Crystal  Symmetry  Case  Functional  Remark  Result
Nb5Te4  I4/m  -  HSE06  doubtful: it includes the strain energy of another functional's geometry  formation energy -0.51 eV/atom
tetragonal Ca2MgZnN  P4/mmm  -  PBEsol  -  transverse speed of sound in a polycrystal 3.535 km/s; elastic Debye temperature 429.5 K
tetragonal IrPdNi2Si2  P4mm  -  r²SCAN+SOC  -  density of states within about 0.4 eV of the Fermi level 0.390 states/eV per atom
tetragonal CaBiO2I  I4mm  (100) slab, film 6.0 angstroms in thickness  HISS+SOC  doubtful: it includes the strain energy of another functional's geometry  surface energy 0.79 J/m2
tetragonal HfMnAu4  P4/mmm  (110) slab, film 9.8 angstroms in thickness  PBEsol  -  mean distance to the nearest neighbour 2.786 Å; distance between the film's outermost nuclei 7.431 Å; shortest distance between two atoms 2.742 Å
TiSe  Pnma  (110) surface, 6.0 Å film  r²SCAN+SOC  -  density of states within about 0.2 eV of the Fermi level 0.687 states/eV per atom
rhombohedral Ti4MoC5  R-3m  N_C defect (site 1 of 3), substituted fraction x = 1/20  PBEsol  -  density of states within about 0.4 eV of the Fermi level 0.288 states/eV per atom
hexagonal InSnSb  P6_3mc  (11-20) slab, film 4.2 angstroms in thickness  SOGGA  -  work function 4.18 eV